## gaseous InMe(nPr)⁻, anion of: methyl(propyl)indium
ωB97M-V//ωB97X-D3(BJ) results
spin multiplicity of the ground state: 1

## gas-phase reaction HfCpCl3 + SiF(OSiH3)3 → HfCpCl2F + SiCl(OSiH3)3, second reactant: a molecular model of a fluoride; surface modeled: silica
transition-state theory with Eckart tunneling on PBE0-D3(BJ)//ωB97X-D3(BJ) results
remark: not checked against measurements; another of the model's groups binds in the highest saddle, which may lie too low
log₁₀ of the rate coefficient in cm³ molecule⁻¹ s⁻¹ at 100 °C in the high-pressure limit: -27.1
log₁₀ of the rate coefficient in cm³ molecule⁻¹ s⁻¹ at 200 °C in the high-pressure limit: -25.2
log₁₀ of the rate coefficient in cm³ molecule⁻¹ s⁻¹ at 300 °C in the high-pressure limit: -23.9
log₁₀ of the rate coefficient in cm³ molecule⁻¹ s⁻¹ at 400 °C in the high-pressure limit: -23.0

## wurtzite AlN with Zn on 8.33% of the cation sites and O on 8.33% of the anion sites, stress-free, one quasi-random Al44Zn4N44O4 cell
r²SCAN results
remark: the same calculation in HSE06 missed its lab check
calculated bandgap energy (counting any defect levels): 4.05 eV

## gas-phase atomization of BeS to Be + S
ωB97M-V//ωB97X-D3(BJ) results
remark: not checked against measurements
bond cleavage energy at 0 K: 3.31 eV